| compound | system | method | indium-115 quadrupole coupling constant eQV_zz/h [MHz] | N↑ − N↓ in the atom's Voronoi cell [electrons] |
|---|---|---|---|---|
| c-In2O3 | bismuth on the indium site (Bi_In), charge +1, spin 1/2, on the In site with 6 O at a mean 2.19 Å, about C2 symmetry, nucleus: In with 6 O at 2.13 to 2.22 Å, 3.89 Å from the atom with the most spin, mean of 2 alike | PBEsol on HSE06 geometries | -99.5 | 0.003 |